Simulation summary

Pb2Fe2OS2F2 (No. 139), under 4 GPa pressure by HISS → atomic volume 16 Å³ per atom